C6H9N3O5 (P-1, No. 2) by r2SCAN+rVV10 => energy separation ΔE to the next valence band 0.08 eV
Ag2KPS3Se (Cm, No. 8) by r²SCAN => energy separation ΔE to the next valence band 0.88 eV